the gas-phase reaction Mg(NEtMe)2 + NH3 → Mg(NH2)(NEtMe) + HNEtMe by r2SCAN-D4//PBE0-D3(BJ) (remark: not checked against measurements) → reaction enthalpy at 298 K 0.7 kJ/mol
the gas-phase silylation Cu(P(CH3)3)(acac) + SiH4 → Cu(P(CH3)3)(SiH3) + Hacac, Hacac: acetylacetone (enol), acac: acetylacetonate by PBE0-D3(BJ)//ωB97X-D3(BJ) (remark: not checked against measurements) → reaction enthalpy at 298 K 70.6 kJ/mol
gas-phase proton-transfer reaction GaF₃ + HCl → GaClF₂ + HF by r2SCAN-D4//ωB97X-D3(BJ) → reaction enthalpy at 298 K -31.4 kJ/mol
gas-phase reaction InI3 + H2O → InI2(OH) + HI by r2SCAN-D4//PBE0-D3(BJ) (remark: not checked against measurements) → reaction enthalpy at 298 K 107.1 kJ/mol
gas-phase silylation reaction VOCl₃ + Si₂H₆ → VO(SiH₃)Cl₂ + SiH₃Cl by PBE0-D3(BJ)//ωB97X-D3(BJ) (remark: not checked against measurements; a species has a lower, rearranged form) → reaction enthalpy at 298 K 20.6 kJ/mol
gas-phase reaction Al(C2H5)2(acac) → Al(CH3C(O)CHC(CH2)O)(C2H5) + C2H6, acac: acetylacetonate by rev-vdW-DF2//PBE0-D3(BJ) (remark: not checked against measurements) → reaction enthalpy at 298 K 87.0 kJ/mol
gas-phase reaction Al(CH3CH(CH2)CH3)2(Me-amd) → Al(CH3CH(CH2)CH3)2 + Me-amd, Me-amd: N,N'-dimethylacetamidinate by ωB97M-V//PBE0-D3(BJ) (remark: not checked against measurements) → reaction enthalpy at 298 K 510.5 kJ/mol
AlCl₃ + Si₂H₆ → AlHCl₂ + SiH₃SiH₂Cl (gas-phase ligand exchange) by PW6B95-D3(BJ)//ωB97X-D3(BJ) (remark: not checked against measurements) → reaction enthalpy at 298 K 59.2 kJ/mol
oxidative addition NiCl₂(g) + H₂(g) → NiH₂Cl₂(g) by ωB97M-V//ωB97X-D3(BJ) (remark: this method missed its lab check on transition metals' reaction enthalpies; a species has a lower, rearranged form; a species is a high-lying quintet, not what would really form) → reaction enthalpy at 298 K 404.9 kJ/mol, Gibbs energy of reaction at 100 °C and 1 bar 431.0 kJ/mol, Gibbs energy of reaction at 200 °C and 1 bar 437.7 kJ/mol, Gibbs energy of reaction at 300 °C and 1 bar 444.2 kJ/mol, Gibbs energy of reaction at 400 °C and 1 bar 450.5 kJ/mol
gas-phase reaction AlH2(EtCp) → AlH + cyclo[C(CH2CH3)CHCH2CHCH] by RPBE//PBE0-D3(BJ) (remark: the same calculation in ωB97M-V missed its lab check) → reaction enthalpy at 298 K 168.0 kJ/mol
the gas-phase abstraction Ru(EtCp)2 + OH → Ru(cyclo[C(CHCH3)CHCHCHCH])(EtCp) + H2O by PW6B95-D3(BJ)//ωB97X-D3(BJ) (remark: the same calculation in ωB97M-V missed its lab check on transition metals' reaction enthalpies) → reaction enthalpy at 298 K -117.7 kJ/mol
gas-phase reaction TaCl4(OEt) → TaHCl4 + MeCHO by ωB97M-V//PBE0-D3(BJ) (remark: not checked against measurements) → reaction enthalpy at 298 K 216.7 kJ/mol, Gibbs energy of reaction at 298 K and 1 bar 167 kJ/mol, Gibbs energy of reaction at 500 K and 1 bar 131 kJ/mol, Gibbs energy of reaction at 700 K and 1 bar 94 kJ/mol
the gas-phase reaction Nb((CH3)3CN)(N(CH3)2)3 → Nb((CH3)3CN)(CH3NCH2)(N(CH3)2) + HN(CH3)2 by ωB97M-V//PBE0-D3(BJ) (remark: not checked against measurements) → reaction enthalpy at 298 K 227.3 kJ/mol
gas-phase reaction AlBr2Cl → AlBrCl + Br by CCSD(T)//PBE0-D3(BJ) (remark: not checked against measurements) → reaction enthalpy at 298 K 411.2 kJ/mol
gas-phase reaction BHCl2 → BHCl + Cl by RPBE//PBE0-D3(BJ) (remark: not checked against measurements) → reaction enthalpy at 298 K 480.6 kJ/mol
gas-phase reaction ReO3(OiPr) → ReO3H + Me2CO by ωB97M(2)//PBE0-D3(BJ) (remark: not checked against measurements) → reaction enthalpy at 298 K 128.2 kJ/mol
gas-phase proton-transfer reaction RhCl(PF₃)₂ + HI → RhI(PF₃)₂ + HCl by CCSD(T)//ωB97X-D3(BJ) (remark: the same calculation in ωB97M-V missed its lab check on transition metals' reaction enthalpies) → reaction enthalpy at 298 K -38.3 kJ/mol
homogeneous gas reaction GeCl₄ + H → GeCl₃ + HCl (abstraction by H) by PBE0-D3(BJ)//ωB97X-D3(BJ) → reaction enthalpy at 298 K -47.4 kJ/mol
gas-phase reaction As(NHtBu)3 → As(NH2)(NHtBu)2 + Me2C=CH2 by CCSD(T)//PBE0-D3(BJ) (remark: not checked against measurements) → reaction enthalpy at 298 K 69.7 kJ/mol
gas-phase reaction Ir(acac)(cod) → Ir(cyclo[CH2CH2CHCHCH2CHCHCH])(acac) + H, acac: acetylacetonate, cod: 1,5-cyclooctadiene by optB88-vdW//PBE0-D3(BJ) (remark: not checked against measurements) → reaction enthalpy at 298 K 365.4 kJ/mol
the gas-phase reaction HfCp2Cl2 + Si(OH)3(Si(OH)3) → Hf(Si(OH)3)Cp2Cl + SiCl(OH)3, second reactant: a molecular model of an oxygen vacancy, which is an Si-Si bond; surface modeled: silica by r2SCAN-D4//ωB97X-D3(BJ) (remark: not checked against measurements) → reaction enthalpy at 298 K 45.1 kJ/mol
gas-phase reaction MoO2Cl2 + SiH4 → MoO2HCl + SiH3Cl by CCSD(T)//PBE0-D3(BJ) (remark: not checked against measurements) → reaction enthalpy at 298 K 43.0 kJ/mol
the gas-phase reaction MeCpH → cyclo[C(CH2)CH2CHCHCH] + H, MeCpH: 1-methylcyclopentadiene by optB88-vdW//PBE0-D3(BJ) (remark: not checked against measurements) → reaction enthalpy at 298 K 326.2 kJ/mol
gas-phase protolysis Rh(CH2CHCHCH2)Cp + N2H4 → Rh(CH2CHCHCH2)(NH2NH) + CpH by r2SCAN-D4//ωB97X-D3(BJ) (remark: the same calculation in ωB97M-V missed its lab check on transition metals' reaction enthalpies) → reaction enthalpy at 298 K 129.0 kJ/mol
gas-phase reaction Al(C2H5)2I → Al(C2H5)(CH2)I + CH3 by optB88-vdW//PBE0-D3(BJ) (remark: not checked against measurements) → reaction enthalpy at 298 K 333.8 kJ/mol
gas-phase reaction Al(C2H5)I2 → AlHI2 + C2H4 by CCSD(T)//PBE0-D3(BJ) (remark: the same calculation in ωB97M-V missed its lab check) → reaction enthalpy at 298 K 127.1 kJ/mol
gas-phase reaction ZnI2 → Zn + I2 by ωB97M(2)//PBE0-D3(BJ) (remark: not checked against measurements) → reaction enthalpy at 298 K 281.0 kJ/mol
gas-phase reaction W((CH3)3CN)2(N(CH3)2)2 → W(CH3C(CH3)N)((CH3)3CN)(N(CH3)2)2 + CH3 by ωB97M(2)//PBE0-D3(BJ) (remark: not checked against measurements) → reaction enthalpy at 298 K 313.7 kJ/mol
gas-phase reaction MoOCl4 + SiF(OH)(OSiH3)2 → MoO(OSiF(OSiH3)2)Cl3 + HCl, second reactant: a molecular model of a silanol beside a fluoride; surface modeled: silica by PBE0-D3(BJ)//ωB97X-D3(BJ) (remark: not checked against measurements) → reaction enthalpy at 298 K -16.1 kJ/mol
gas-phase reaction Al(C2H5)2(acac) → AlH(C2H5)(acac) + C2H4, acac: acetylacetonate by optB88-vdW//PBE0-D3(BJ) (remark: not checked against measurements) → reaction enthalpy at 298 K 112.7 kJ/mol
gas-phase reaction SnMe(NMe2)3 + NH3 → Sn(NH2)(NMe2)3 + CH4 by CCSD(T)//PBE0-D3(BJ) (remark: not checked against measurements) → reaction enthalpy at 298 K -20.4 kJ/mol
gas-phase reaction Si(OtBu)4 + HF → SiF(OtBu)3 + tBuOH by PBE0-D3(BJ) (remark: not checked against measurements) → reaction enthalpy at 298 K -32.1 kJ/mol, reaction entropy at 298 K and 1 bar 65 J/(mol K)